DFT results

derived from HSE06, and from the study of doping limits (r2SCAN, against HSE06's band edges) gives chalcopyrite CdSnP2 [I-42d] a Fermi energy range ΔE_F between the two doping limits of 1.40 eV.
derived from HSE06, and from the study of doping limits (r2SCAN+rVV10, against HSE06's band edges) predicts that pyrite-type CdS2 [Pa-3] has a Fermi energy range ΔE_F between the two doping limits of 1.85 eV.
derived from HSE06, and from the study of doping limits (r2SCAN+rVV10, against HSE06's band edges) predicts that IrAsTe [P213] has a Fermi energy range ΔE_F between the two doping limits of 1.18 eV.
derived from HSE06, and from the study of doping limits (r2SCAN, against HSE06's band edges) gives CaCuSb [P6_3/mmc] a Fermi energy range ΔE_F between the two doping limits of 1.40 eV.
derived from HSE06, and from the study of doping limits (r2SCAN+rVV10, against HSE06's band edges) gives ordered Mg0.25Hg0.75Te [P-43m] a Fermi energy range ΔE_F between the two doping limits of 1.00 eV.
derived from HSE06, and from the study of doping limits (r2SCAN+rVV10, against HSE06's band edges) gives Hg2CdTe3 [Cc] a Fermi energy range ΔE_F between the two doping limits of 1.22 eV.
derived from HSE06, and from the study of doping limits (r2SCAN, against HSE06's band edges) gives Ca3NF3 [Pm-3m] a Fermi energy range ΔE_F between the two doping limits of 2.51 eV.
derived from HSE06, and from the study of doping limits (r2SCAN+rVV10, against HSE06's band edges) predicts that wurtzite CdSe [P63mc] has a Fermi energy range ΔE_F between the two doping limits of 2.66 eV.
derived from HSE06, and from the study of doping limits (r2SCAN, against HSE06's band edges) predicts that La3GaO6 [Cmc2_1] has a Fermi energy range ΔE_F between the two doping limits of 3.39 eV.
derived from HSE06, and from the study of doping limits (r2SCAN+rVV10, against HSE06's band edges) predicts that CuGePS [R3m] has a Fermi energy range ΔE_F between the two doping limits of 1.60 eV.
derived from HSE06, and from the study of doping limits (r2SCAN, against HSE06's band edges) gives Sr2ZnN2 [I4/mmm] a Fermi energy range ΔE_F between the two doping limits of 1.93 eV.
derived from HSE06, and from the study of doping limits (r2SCAN, against HSE06's band edges) gives NaScGe2O6 pyroxene a Fermi energy range ΔE_F between the two doping limits of 3.12 eV.
derived from HSE06, and from the study of doping limits (r2SCAN+rVV10, against HSE06's band edges) predicts that NdGaTe2 [P2_1/m] has a Fermi energy range ΔE_F between the two doping limits of 0.91 eV.
derived from HSE06, and from the study of doping limits (r2SCAN+rVV10, against HSE06's band edges) gives Zn3BeTe4 [P-43m] a Fermi energy range ΔE_F between the two doping limits of 2.41 eV.
derived from HSE06, and from the study of doping limits (r2SCAN+rVV10, against HSE06's band edges) predicts that ordered Mg0.2Hg0.8Te [I-4m2] has a Fermi energy range ΔE_F between the two doping limits of 1.04 eV.
derived from HSE06, and from the study of doping limits (r2SCAN+rVV10, against HSE06's band edges) gives Cu2ZnIn2S5 [C222_1] a Fermi energy range ΔE_F between the two doping limits of 1.07 eV.
derived from HSE06, and from the study of doping limits (r2SCAN+rVV10, against HSE06's band edges) gives Ca3PdAs2 [Pnma] a Fermi energy range ΔE_F between the two doping limits of 1.87 eV.
derived from HSE06, and from the study of doping limits (r2SCAN, against HSE06's band edges) gives wurtz-stannite Ag2CdSiS4 a Fermi energy range ΔE_F between the two doping limits of 1.19 eV.
derived from HSE06, and from the study of doping limits (r2SCAN, against HSE06's band edges) gives scheelite hafnium germanate a Fermi energy range ΔE_F between the two doping limits of 3.72 eV.
derived from HSE06, and from the study of doping limits (r2SCAN, against HSE06's band edges) predicts that ordered Sn0.25Ge0.5Si0.25 [I-42d] has a Fermi energy range ΔE_F between the two doping limits of 2.67 eV.
derived from HSE06, and from the study of doping limits (r2SCAN+rVV10, against HSE06's band edges) predicts that Sr3PtSb2 [Pnma] has a Fermi energy range ΔE_F between the two doping limits of 1.89 eV.
derived from HSE06, and from the study of doping limits (r2SCAN, against HSE06's band edges) predicts that Cu2InGaO4 [P-3m1] has a Fermi energy range ΔE_F between the two doping limits of 1.56 eV.
derived from HSE06, and from the study of doping limits (r2SCAN, against HSE06's band edges) predicts that Ca2ZnP2 [Cmc2_1] has a Fermi energy range ΔE_F between the two doping limits of 1.70 eV.
derived from HSE06, and from the study of doping limits (r2SCAN, against HSE06's band edges) gives MgZn2Te3 [Cc] a Fermi energy range ΔE_F between the two doping limits of 2.36 eV.
derived from HSE06, and from the study of doping limits (r2SCAN+rVV10, against HSE06's band edges) predicts that Mg2In2Te5 [P-3m1] has a Fermi energy range ΔE_F between the two doping limits of 0.46 eV.
derived from HSE06, and from the study of doping limits (r2SCAN, against HSE06's band edges) gives LiNbO3-type zinc metastannate [R3c] a Fermi energy range ΔE_F between the two doping limits of 2.19 eV.
derived from HSE06, and from the study of doping limits (r2SCAN, against HSE06's band edges) predicts that Sr4ZrN4 [P-1] has a Fermi energy range ΔE_F between the two doping limits of 1.94 eV.
derived from HSE06, and from the study of doping limits (r2SCAN, against HSE06's band edges) predicts that CaPrAlO4 [Cmcm] has a Fermi energy range ΔE_F between the two doping limits of 2.96 eV.
derived from HSE06, and from the study of doping limits (r2SCAN+rVV10, against HSE06's band edges) gives MgCd2Se2S [Cmc21] a Fermi energy range ΔE_F between the two doping limits of 3.01 eV.
derived from HSE06, and from the study of doping limits (r2SCAN+rVV10, against HSE06's band edges) predicts that Cu2InGaTe4 [I-4] has a Fermi energy range ΔE_F between the two doping limits of 0.97 eV.
derived from HSE06, and from the study of doping limits (r2SCAN, against HSE06's band edges) predicts that CaPt3O6 [Cmmm] has a Fermi energy range ΔE_F between the two doping limits of 2.36 eV.
derived from HSE06, and from the study of doping limits (r2SCAN+rVV10, against HSE06's band edges) predicts that Cu2InAlSe4 [I-4] has a Fermi energy range ΔE_F between the two doping limits of 1.19 eV.